Formula	Space group	Functional	Density [g/cm³]	Energy above the convex hull of competing phases [meV atom⁻¹]
TiO(SO3)	I-4, #82	r²SCAN+U+rVV10	3.07	109